[PBEsol] hexagonal CaMgCuS₃ in P-62m (remark: doubtful: it includes the strain energy of another functional's geometry): energy relative to the ordered P-6 structure = 6.327 meV/atom
[vdW-DF-cx] hexagonal WNbAlN₃ in P-62c (remark: doubtful: it includes the strain energy of another functional's geometry): energy relative to the ordered P-6 structure = 3.104 meV/atom
[r²SCAN+rVV10] hexagonal Ti₃Co₃SiGe₂ in P-62c (remark: doubtful: it includes the strain energy of another functional's geometry): energy relative to the ordered P-6 structure = 2.983 meV/atom
[PBEsol] hexagonal CrNbVN₃ in P-62c (remark: doubtful: it includes the strain energy of another functional's geometry): energy relative to the ordered P-6 structure = 0.392 meV/atom